First-principles data

At the DFT-PBEsol level, P(S) in Na₂FrAsS₄ (space group I4̄2m) (1 out of 16) shows a M_tot per cell of 1 μ_B and a largest local magnetic moment (spin contribution) of 0.407 μ_B.